First-principles data

## ionization equilibrium [WO₂Cl₂(OH)(H₂O)]⁻ ⇌ H⁺ + [WO₂Cl₂(OH)₂]²⁻ in water
PBE0-D3(BJ)/SMD//B3LYP-D4 with no outer waters and a literature proton hydration energy results
remark: the same calculation in ωB97M-V/SMD missed its lab check; the method's mean absolute error on like measurements is 4.1 log units
negative base-10 logarithm of the acid dissociation constant at 25 °C: 6.0

## dissociation of aqueous [TiCl(OH)(H₂O)₄]²⁺ into [TiOCl(H₂O)₄]⁺ and H⁺
PBE0-D3(BJ)/SMD//B3LYP-D4 with no outer waters and a literature proton hydration energy results
remark: the same calculation in ωB97M-V/SMD missed its lab check; the method's mean absolute error on like measurements is 4.1 log units
negative base-10 logarithm of the acid dissociation constant at 25 °C: -9.1

## solution equilibrium C₄H₅NO₂ ⇄ C₄H₄NO₂⁻ + H⁺ (solvent: water), ligand, in any protonation state: succinimidate
ωB97M-V/SMD//B3LYP-D4 with no outer waters and a literature proton hydration energy results
remark: this method missed its lab check; the method's mean absolute error on like measurements is 3.0 log units
negative base-10 logarithm of the acid dissociation constant at 25 °C: 11.0
standard Gibbs free energy change for the reaction at 25 °C: 63.0 kJ/mol

## dissociation of aqueous [Ga(NO₃)(H₂O)₅]²⁺ into [Ga(NO₃)(OH)(H₂O)₄]⁺ and H⁺, ligand, in any protonation state: nitrate
r2SCAN-D4/SMD//B3LYP-D4 with 12 explicit outer waters results
remark: the same calculation in ωB97M-V/SMD missed its lab check; the method's mean absolute error on like measurements is 2.6 log units
negative base-10 logarithm of the acid dissociation constant at 25 °C: 1.9

## dissociation of [Ni(C₂H₇O₇P₂)(H₂O)₅]⁺ into [Ni(C₂H₆O₇P₂)(H₂O)₄], H₂O and H⁺ in water, ligand, in any protonation state: 1-hydroxyethane-1,1-diphosphonate
ωB97M-V/SMD//B3LYP-D4 with no outer waters and a literature proton hydration energy results
remark: this method missed its lab check; the method's mean absolute error on like measurements is 4.1 log units
negative base-10 logarithm of the acid dissociation constant at 25 °C: -6.4
standard Gibbs free energy change for the reaction at 25 °C: -36.6 kJ/mol

## dissociation of [Fe(C₂H₇O₇P₂)(OH)(H₂O)₄]⁺ into [Fe(C₂H₆O₇P₂)(OH)(H₂O)₃], H₂O and H⁺ in water, ligand, in any protonation state: 1-hydroxyethane-1,1-diphosphonate
LC-ωPBE-D3(BJ)/SMD//B3LYP-D4 with no outer waters and a literature proton hydration energy results
remark: the same calculation in ωB97M-V/SMD missed its lab check; the method's mean absolute error on like measurements is 4.1 log units
negative base-10 logarithm of the acid dissociation constant at 25 °C: -2.2

## the aqueous equilibrium [WO2Cl(OH)(H2O)2] ⇌ [WO2Cl(OH)2(H2O)]⁻ + H⁺
r2SCAN-D4/SMD//B3LYP-D4 with no outer waters and a literature proton hydration energy results
remark: the same calculation in ωB97M-V/SMD missed its lab check; the method's mean absolute error on like measurements is 4.0 log units
negative base-10 logarithm of the acid dissociation constant at 25 °C: -0.8

## formation of [Hg(NH₃)(OH)(H₂O)₂]⁺(aq) from [Hg(NH₃)(H₂O)₅]²⁺(aq) with release of H⁺ and 2 H₂O into solution
r2SCAN-D4/SMD//B3LYP-D4 with 12 explicit outer waters results
remark: the same calculation in ωB97M-V/SMD missed its lab check; the method's mean absolute error on like measurements is 2.6 log units
negative base-10 logarithm of the acid dissociation constant at 25 °C: 0.6

## ionization equilibrium [Sc(OH)₂(H₂O)₄]⁺ ⇌ H⁺ + [Sc(OH)₃(H₂O)₃] in aqueous media
r2SCAN-D4/SMD//B3LYP-D4 with no outer waters and a literature proton hydration energy results
remark: the same calculation in ωB97M-V/SMD missed its lab check; the method's mean absolute error on like measurements is 4.0 log units; a structure keeps a stray imaginary mode
negative base-10 logarithm of the acid dissociation constant at 25 °C: 7.6

## aqueous equilibrium [AsO3(OH)]²⁻ ⇌ [AsO4]³⁻ + H⁺
ωB97M-V/SMD//B3LYP-D4 with no outer waters and a literature proton hydration energy results
remark: this method missed its lab check; the method's mean absolute error on like measurements is 4.1 log units
negative base-10 logarithm of the acid dissociation constant at 25 °C: 20.3
standard Gibbs free energy change for the reaction at 25 °C: 115.7 kJ/mol

## ionization equilibrium [Zn(H₂PO₄)(H₂O)₅]⁺ ⇌ H⁺ + [Zn(HPO₄)(H₂O)₅] in aqueous media, ligand, in any protonation state: phosphate
PBE0-D3(BJ)/SMD//B3LYP-D4 with 12 explicit outer waters results
remark: the same calculation in ωB97M-V/SMD missed its lab check; the method's mean absolute error on like measurements is 2.2 log units
negative base-10 logarithm of the acid dissociation constant at 25 °C: 0.9

## dissociation of [CdCl(H₂O)₅]⁺ into [CdCl(OH)(H₂O)₃], H₂O and H⁺ in water
LC-ωPBE-D3(BJ)/SMD//B3LYP-D4 with no outer waters and a literature proton hydration energy results
remark: the same calculation in ωB97M-V/SMD missed its lab check; the method's mean absolute error on like measurements is 4.1 log units
negative base-10 logarithm of the acid dissociation constant at 25 °C: 11.2

## aqueous equilibrium [NbO(OH)4(H2O)]⁻ ⇌ [NbO2(OH)3]²⁻ + H2O + H⁺
ωB97M-V/SMD//B3LYP-D4 with 12 explicit outer waters results
remark: this method missed its lab check; the method's mean absolute error on like measurements is 1.6 log units
negative base-10 logarithm of the acid dissociation constant at 25 °C: 11.3
standard Gibbs free energy change for the reaction at 25 °C: 64.3 kJ/mol

## dissociation of aqueous [Ga(CH₃N₅)(OH)(H₂O)₄]²⁺ into [Ga(CH₃N₅)(OH)₂(H₂O)₃]⁺ and H⁺, ligand, in any protonation state: 5-aminotetrazolate
ωB97M-V/SMD//B3LYP-D4 with 12 explicit outer waters plus a DLPNO-CCSD(T) correction found without them results
remark: the same calculation in ωB97M-V/SMD missed its lab check; the method's mean absolute error on like measurements is 1.9 log units
negative base-10 logarithm of the acid dissociation constant at 25 °C: 4.5

## dissociation of aqueous [RuO₃(OH)(H₂O)] into [RuO₄]⁻, H⁺ and H₂O
r2SCAN-D4/SMD//B3LYP-D4 with no outer waters and a literature proton hydration energy results
remark: the same calculation in ωB97M-V/SMD missed its lab check; the method's mean absolute error on like measurements is 4.0 log units
negative base-10 logarithm of the acid dissociation constant at 25 °C: -4.4

## aqueous-phase deprotonation step [VO(OH)₃] → [VO₂(OH)₂]⁻ + H⁺
ωB97M-V/SMD//B3LYP-D4 with 12 explicit outer waters results
remark: this method missed its lab check; the method's mean absolute error on like measurements is 1.6 log units
negative base-10 logarithm of the acid dissociation constant at 25 °C: 2.2
standard Gibbs free energy change for the reaction at 25 °C: 12.5 kJ/mol

## aqueous-phase deprotonation step [WO₂F(OH)(H₂O)₂] → [WO₂F(OH)₂(H₂O)]⁻ + H⁺
ωB97M-V/SMD//B3LYP-D4 with no outer waters and a literature proton hydration energy results
remark: this method missed its lab check; the method's mean absolute error on like measurements is 4.1 log units
negative base-10 logarithm of the acid dissociation constant at 25 °C: 0.9
standard Gibbs free energy change for the reaction at 25 °C: 5.2 kJ/mol

## the aqueous equilibrium [VO2Cl(H2O)3] ⇌ [VO2Cl(OH)]⁻ + 2 H2O + H⁺
DLPNO-CCSD(T)/CBS//B3LYP-D4 plus ωB97M-V/SMD solvation with no outer waters and a literature proton hydration energy results
remark: the same calculation in ωB97M-V/SMD missed its lab check; the method's mean absolute error on like measurements is 4.4 log units; a large T1 diagnostic
negative base-10 logarithm of the acid dissociation constant at 25 °C: -2.6

## acid dissociation C₆H₅O₂⁻ ⇌ C₆H₄O₂²⁻ + H⁺ in aqueous solution, ligand, in any protonation state: catecholate
r2SCAN-D4/SMD//B3LYP-D4 with 12 explicit outer waters results
remark: the method's mean absolute error on like measurements is 2.0 log units
negative base-10 logarithm of the acid dissociation constant at 25 °C: 10.1

## dissociation of [Mg(HO₂)(H₂O)₅]⁺ into [Mg(HO₂)(OH)(H₂O)₃], H₂O and H⁺ in water, ligand, in any protonation state: peroxide
ωB97M-V/C-PCM//B3LYP-D4 with no outer waters and a literature proton hydration energy results
remark: the same calculation in ωB97M-V/SMD missed its lab check
negative base-10 logarithm of the acid dissociation constant at 25 °C: 13.2

## reaction [Au(NH₃)(H₂O)₃]³⁺ ⇌ [Au(NH₃)(OH)(H₂O)₂]²⁺ + H⁺ in aqueous solution
ωB97M-V/SMD//B3LYP-D4 with no outer waters and a literature proton hydration energy results
remark: this method missed its lab check; the method's mean absolute error on like measurements is 4.1 log units
negative base-10 logarithm of the acid dissociation constant at 25 °C: -17.0
standard Gibbs free energy change for the reaction at 25 °C: -96.8 kJ/mol

## aqueous equilibrium [Ce(OH)(H2O)7]³⁺ ⇌ [CeO(H2O)6]²⁺ + H2O + H⁺
r2SCAN-D4/SMD//B3LYP-D4 with no outer waters and a literature proton hydration energy results
remark: the same calculation in ωB97M-V/SMD missed its lab check; the method's mean absolute error on like measurements is 4.0 log units
negative base-10 logarithm of the acid dissociation constant at 25 °C: -1.5

## ionization equilibrium [Ge(C₂O₄)(OH)₃(H₂O)]⁻ ⇌ H⁺ + [Ge(C₂O₄)(OH)₄]²⁻ in water, ligand, in any protonation state: oxalate
PBE0-D3(BJ)/SMD//B3LYP-D4 with 12 explicit outer waters results
remark: the same calculation in ωB97M-V/SMD missed its lab check; the method's mean absolute error on like measurements is 2.2 log units
negative base-10 logarithm of the acid dissociation constant at 25 °C: 6.0

## aqueous-phase deprotonation step [Ga(C₆H₅O₇)(H₂O)₃] → [Ga(C₆H₅O₇)(OH)(H₂O)₂]⁻ + H⁺, ligand, in any protonation state: citrate
ωB97M-V/SMD//B3LYP-D4 with 12 explicit outer waters results
remark: this method missed its lab check; the method's mean absolute error on like measurements is 1.6 log units
negative base-10 logarithm of the acid dissociation constant at 25 °C: 3.3
standard Gibbs free energy change for the reaction at 25 °C: 18.9 kJ/mol